crystal, system, functional, remark, minimum intra-cluster Fe-Fe bond length [Å], nearest-neighbor distance to a surface W atom [Å], cluster net charge from Bader analysis [e], "μ_spin(cluster), Hirshfeld [μB]", adhesion energy from a single-point free-cluster reference at the supported geometry (positive if bound) [eV]
"Fe_6/WC(0001)-W (clean surface, W-terminated)", most stable structure that is 3D or stands on the surface, r²SCAN+rVV10, its magnetic state differs between methods, 2.27, 2.41, -0.35, 17.5, 14.71